{"formula": "Ir", "sg": "Fm3̄m", "case": "substrate-free layer, 2.32 nm thick, parallel to the (110) plane, [001] transport, 17 ML slab, 300 K", "xc": "PBEsol on rescaled r²SCAN geometries", "remark": "not checked against measurements", "ballistic conductance per unit width at E − EF = -0.2 eV [G₀/nm]": 35.2, "ballistic conductance per unit width at E − EF = -0.1 eV [G₀/nm]": 36.1, "ballistic conductance per unit width at E − EF = +0.1 eV [G₀/nm]": 40.1, "ballistic conductance per unit width at E − EF = +0.2 eV [G₀/nm]": 41.0}
{"formula": "amorphous In-Ga oxide (In:Ga = 1:5)", "case": "O atom (bonded to 3 Ga; 2.66 Å from the defect) at interstitial H (charge -1; as H on metal; nearest metals Ga at 1.5 Å, Ga at 2.5 Å, In at 2.5 Å, Ga at 3.0 Å and Ga at 3.2 Å)", "xc": "LAK on r²SCAN geometries", "remark": "such values missed their lab check; a learned potential made the glass; usually not the lowest form at this charge; includes a lasting rearrangement of the glass", "nuclear quadrupole coupling constant C_Q of ¹⁷O [MHz]": 4.07}
{"formula": "isolated neutral Na–Ni diatomic system", "case": "lowest electronic state found, relative to the separated-atom limit", "xc": "scalar-relativistic Hartree-Fock", "remark": "not checked against measurements", "potential energy of interaction with the atoms 0.15 Å apart [eV]": 10419.7, "potential energy of interaction with the atoms 0.2 Å apart [eV]": 5932.8, "potential energy of interaction with the atoms 0.25 Å apart [eV]": 3755.6, "potential energy of interaction with the atoms 0.3 Å apart [eV]": 2514.3, "potential energy of interaction with the atoms 0.35 Å apart [eV]": 1686.0, "potential energy of interaction with the atoms 0.4 Å apart [eV]": 1161.5}
{"formula": "Cu self-adatom on Cu(111) with 25 at.% Bi in the outermost layer", "xc": "transition-state theory on r²SCAN+rVV10", "remark": "not checked against measurements; the added element's arrangement is assumed; the prefactor is assumed, and may be tenfold off", "adatom-surface atom exchange rate per path at 25 °C [s⁻¹]": 2.7, "adatom-surface atom exchange rate per path at 100 °C [s⁻¹]": 660, "adatom-surface atom exchange rate per path at 250 °C [s⁻¹]": 350000, "adatom-surface atom exchange rate per path at 400 °C [s⁻¹]": 1.2e+07}
{"formula": "a free-standing (010) film of 6 cation layers cut from polar orthorhombic (Pca21) HfO2", "case": "polar axis c, with 1 × (O replaced by 2 Cl) on each face per 26 Å² cell", "xc": "r²SCAN+rVV10", "remark": "not checked against measurements; the k-mesh can miss a band edge", "EA (bulk band edge, mean of both faces) [eV]": 3.91}
{"formula": "h-BN-like GaN with 16.7% La substitution on the cation sublattice, layers constrained to be planar", "case": "relaxed lattice parameters and positions (zero stress), one Ga₄₀La₈N₄₈ SQS, no configurational averaging", "xc": "r²SCAN+rVV10", "volume per cation [Å3]": 25.70, "c/a axial ratio": 1.458}
{"formula": "CoSi₂(111) without adsorbates, its outer trilayer consisting of one Co plane between two Si planes", "case": "Si atom (bonded to H and 3 N) of intact adsorbed SiH(NMe2)3, surface coverage 0.91 nm⁻²", "xc": "r²SCAN on r²SCAN+rVV10 geometries", "remark": "at best metastable, as a reacted form is lower; the hole is probably overscreened in this small cell", "Q_Bader of Si (final state, incl. core-hole charge) [e]": 2.41, "gain in QTAIM electron population of the adsorbate due to the core hole (exaggerates the charge transfer)": 0.52}
{"formula": "the second transition state in the aqueous cleavage of the Si-Cl bond of Si(SiH3)3-Cl (a cluster model of silicon after a halogen's etch) by water (helped by H3PO4)", "case": "3 further explicit waters, etchant at 1 mol/L, associative path; at this point: Si-Cl breaks and H transfer", "xc": "B3LYP-D4/C-PCM", "internuclear distance of the scissile Si–Cl bond to the leaving group [Å]": 2.826, "imaginary-mode frequency νi (magnitude) [cm-1]": 560}
{"formula": "Ti₅Si₃", "sg": "P6₃/mcm", "case": "O substituting for Ti in an off-center position, Ti site, Wyckoff position 4d", "xc": "r2SCAN", "ΔV_rel, 192-site supercell [Å3]": -1.1, "d_min(defect–Si) [Å]": 1.72, "Δr(O), displacement of the defect atom from the site centre [Å]": 1.39}
{"formula": "gaseous Si(OMe)2⁺", "case": "doublet, cation of: dimethoxosilicon", "xc": "ωB97X-D3(BJ)", "zero-point energy [eV]": 2.330}
{"formula": "the reaction Ni(cyclo[CCHCHCHCH])(Cp)* → Ni(Cp)* + cyclo[CCHCHCHCH]* on Ni(111)", "xc": "optB88-vdW//rev-vdW-DF2", "remark": "this method puts whole depositions too far uphill", "reaction energy with each species adsorbed separately [eV]": 0.69}
{"formula": "the reaction Ti(NH3)Cl3* → Ti(NH2)Cl3* + H* on N/Ti-terminated TiN(100)", "xc": "rev-vdW-DF2", "remark": "this method puts whole depositions too far uphill", "reaction energy with each species adsorbed separately [eV]": -0.58}
{"formula": "amorphous SiO2 with 4.1 OH per nm²", "case": "band of the antisymmetric Mo-Cl stretch of Cl bonded to Mo (mixed with the skeletal bend at Mo bonded to four Cl and two O; skeletal bend at Si bonded to four O; 2 modes per cell) at the reacting site before the step O-H* + O-MoCl4* → (O)2MoCl3* + HCl (earlier: MoCl5 binds at O-H and loses Cl as HCl), 1.5 nm² cell", "xc": "PBEsol", "remark": "not checked against measurements; one small patch, and a learned potential made the glass; less sure, as it couples to atoms that were held", "IR intensity per cell with the field normal to the surface [km/mol]": 11}
{"formula": "wurtzite-type Al₀.₇₅Sc₀.₂₅N containing Si at 6.25% of cation sites and charge-balancing cation vacancies at 2.08% of cation sites", "case": "film orientation (0001), +3% biaxial strain, Al₃₂Sc₁₂Si₃N₄₈ simulation cell, one quasi-random structure", "xc": "LDA", "remark": "not checked against measurements", "a lattice parameter [Å]": 3.290, "unit-cell edge c [Å]": 4.734}
{"formula": "WOCl₄/α-Al₂O₃(0001) adsorption system, bare surface", "case": "molecularly adsorbed at 0.73 per nm²", "xc": "r²SCAN+rVV10", "remark": "not checked against measurements; partly dissociated, with a bond stretched by over 18%; at best metastable, as a reacted form is lower in r2SCAN+rVV10; a bond of the surface opens", "adsorption energy, defined as E(adsorbate/surface) − E(surface) − E(free adsorbate) [eV]": -2.98}
{"formula": "CH₂C(O)CHC(C)O* + O* -> CH₂C(O)CC(C)O* + OH* on Mo (321)", "xc": "RPBE//rev-vdW-DF2", "remark": "not checked against measurements", "reaction energy with each species adsorbed separately [eV]": 0.78}